{"compound": "MnS", "system": "(001) film, about 12 Å thick, with Ni for the outermost Mn", "method": "GGA-PBEsol", "average nearest-neighbor distance [Å]": 2.274, "thickness excluding van der Waals radii [Å]": 9.949, "first-neighbor distance from a substitutional site to the film's host atoms [Å]": 2.191}